Compound & Symmetry & Functional & Atomic volume [Å³ per atom] \\
\hline
Ba2CrNbO6 & R-3m & r²SCAN & 13.8 \\
lanthanum monobromide & Fm-3m & GGA-PBE & 28.7 \\
RhTe6 & R-3 & r2SCAN+rVV10 & 27.6 \\
CaCO2(SO4) & C2 & r²SCAN & 15.0 \\
Cu2GaSe2Br & I-4m2 & r2SCAN+rVV10 & 21.8 \\
Ba2Ni3F12 & R-3 & r2SCAN+U & 14.1 \\
NbRhSb & F-43m & GGA-PBE & 20.0 \\
HfTiGe & I4/mmm & r²SCAN & 17.7 \\